- amorphous HfO2 surface with F at an areal density of 6.7 atoms/nm², N atom (bonded to 2 C and Hf; one of 2 alike) of intact adsorbed Hf(NMe2)4, coverage 0.84 per nm²: r²SCAN+rVV10 (remark: one small patch, and a learned potential made the glass; the surface is metastable, as it has a lower form) N–C bond length 1.45 Å, N–Hf bond length 2.04 Å, z coordinate relative to the highest non-hydrogen atom of the slab without adsorbate 1.9 Å